According to r²SCAN, the (107) surface plane of BaSr₂Zn₄ (space group Immm) has a surface energy of 0.50 J/m2.
At the r²SCAN+rVV10 level, the (151) surface plane of Zr₂CuSi₄ (space group Cmcm) shows a surface energy of 2.01 J/m2.
According to r²SCAN, the (108) surface plane of AgAsO₂ (space group Pbca) has a surface energy of 0.14 J/m2.
According to r²SCAN, the (110) surface plane of Ti3P-type Nb₃Si has a surface energy of 2.19 J/m2.
According to r²SCAN, the (21-31) surface plane of Co₄Ga₃Ge (space group R3) has a surface energy of 1.55 J/m2.
According to r²SCAN, the (10-10) surface plane of Sr₂Cd₁₅Sn₂ (space group R-3m) has a surface energy of 0.64 J/m2.
According to r²SCAN+rVV10, the (103) surface plane of MgGa₂SnAs₄ (space group I-42m) has a surface energy of 0.82 J/m2.
At the r²SCAN+rVV10 level, the (11-1) surface plane of SbNS₂F₆ (space group C2/m) shows a surface energy of 0.16 J/m2.